First-principles data

optB88-vdW//rev-vdW-DF2 gives the reaction HCl* + O* → OH* + Cl* on Al-terminated Ni2Al3(10-11) (remark: not checked against measurements) a reaction energy (each species adsorbed separately) of -1.46 eV.

DFT-r2SCAN predicts that a Zn atom (neighbours O at 1.87, 1.94 and 2.01 Å; H at 1.63 Å; nearest metal Ga at 3.00 Å; 1.63 Å from the defect) at interstitial H (charge -1; as H on metal; nearest metals Zn at 1.6 Å, Zn at 1.7 Å, Zn at 2.8 Å, Ga at 3.0 Å and Zn at 3.1 Å) in amorphous gallium-zinc oxide (2:1 Ga:Zn) (remark: not checked against measurements; a learned potential made the glass; usually not the lowest form at this charge; without the cell's charged background, about 0.2 eV higher per unit of positive charge; with the core hole its sign may differ) has an initial-state Zn 1s binding-energy shift (relative to its element's mean in the defect-free film) of 0.12 eV and an initial-state Zn 1s binding-energy shift (relative to the same atom without the defect) of 0.08 eV.